Q: What does BEEF-vdW give for Cd3Zn2SeTe4 (I-4m2)?
A: The harmonic mean of the directional hole effective masses is 0.165 m0.

Q: What does DFT-LDA give for Sc₂Te₃ (Fddd, No. 70) (remark: doubtful: it includes the strain energy of another functional's geometry)?
A: The enthalpy of formation is -1.22 eV per atom.